{"formula": "ruthenium at the [1-10] tilt Σ11 (113) symmetric coincidence-site-lattice grain boundary in FCC Ir", "case": "solute at the Ir site with the most free volume, 1 atom per 0.86 nm²", "xc": "DFT (r2SCAN)", "remark": "this method missed its lab check", "solute segregation energy, referenced to a substitutional site in bulk Ir (negative values favour segregation) [eV]": 0.06}
{"formula": "oxygen segregated at the Ir(111)∥TiN(001) coincidence interface", "case": "most compressed Ir site substituted (one solute per 1.02 nm²), 16:11 commensurate cells, misorientation 4.3°, TiN strains 3.6% and 0.3%", "xc": "DFT (r2SCAN)", "remark": "not checked against measurements; an idealized interface, with no sites tried inside the TiN; the solute relaxes over 1 Å off that site", "solute segregation energy, referenced to a substitutional site in bulk Ir (negative values favour segregation) [eV]": -0.96}